r²SCAN+rVV10 and r²SCAN gives Ag<sub>2</sub>Se<sub>3</sub>Si (Cc) a max. longitudinal piezo coefficient e of 0.32 C/m², a max. longitudinal piezo coefficient d of 7.1 pC/N, a largest piezoelectric shear constant d of 14.6 pC/N, an absolute value of the hydrostatic piezoelectric charge coefficient of 2.5 pC/N, a maximum g<sub>33</sub> over all directions of 77.7 mV m/N and a largest squared electromechanical coupling coefficient for thickness vibration of 1.3 %. r²SCAN+rVV10 and r²SCAN gives SrCaAuBi (F-43m) a max. longitudinal piezo coefficient e of 0.06 C/m², an absolute value of the hydrostatic piezoelectric charge coefficient of 0.0 pC/N, a maximum g<sub>33</sub> over all directions of 5.1 mV m/N, a largest squared electromechanical coupling coefficient for thickness vibration of 0.0 %, a peak electromechanical coupling k² of the shear thickness mode of 0.0 % and a maximum e<sub>31</sub>,f of 0.07 C/m². r²SCAN+rVV10 and r²SCAN gives plumboselite (O<sub>5</sub>Pb<sub>3</sub>Se) a max. longitudinal piezo coefficient e of 0.32 C/m², a max. longitudinal piezo coefficient d of 6.3 pC/N, a largest piezoelectric shear constant d of 23.6 pC/N, an absolute value of the hydrostatic piezoelectric charge coefficient of 5.4 pC/N, a maximum g<sub>33</sub> over all directions of 30.5 mV m/N and a largest squared electromechanical coupling coefficient for thickness vibration of 0.6 %. r²SCAN+rVV10 and r²SCAN predicts that KAs (P212121) has a max. longitudinal piezo coefficient e of 0.08 C/m², a largest piezoelectric shear constant d of 14.9 pC/N, an absolute value of the hydrostatic piezoelectric charge coefficient of 0.0 pC/N, a largest squared electromechanical coupling coefficient for thickness vibration of 0.3 %, a peak electromechanical coupling k² of the shear thickness mode of 2.1 % and a maximum e<sub>31</sub>,f of 0.22 C/m².